DFT results

| Crystal | Case | Functional | Remark | Result |
|---|---|---|---|---|
| OH-terminated anatase TiO$_{2}$(001) (4.7 terminal OH nm⁻²) | surface Ti atom (bonded to 5 O, and to N of the adsorbate; 1.6 Å below the adsorbate-free surface's top heavy atom) beside intact adsorbed aniline, surface coverage 0.78 nm⁻² | HSE06 ΔSCF on r2SCAN+rVV10 geometries | the real surface's full reconstruction is left out; its calibration, in a metal, may not carry over; less sure, as electrons probably drifted into a level that the hole pulls down; less sure for a transition metal in a compound | Ti 2p3/2 BE (vs. E$_{vac}$ of the adsorbate-free surface, one-point calibration to experiment) 463.53 eV |
| clean TiN(100) surface | surface Ti atom (bonded to 5 N, and to C of the adsorbate; level with the adsorbate-free surface's top heavy atom) beside the adsorbed product of the step CoCp(CO)2 → Co(C5H5)(CO)* + CO*, surface coverage 0.86 nm⁻² | PBEsol ΔSCF on r2SCAN+rVV10 geometries | its lab check passed, but had no case like this; its calibration, in a metal, may not carry over; the product may have lower forms | Ti 2p3/2 binding energy (referenced to the Fermi level, calibrated to one measured line) 454.70 eV |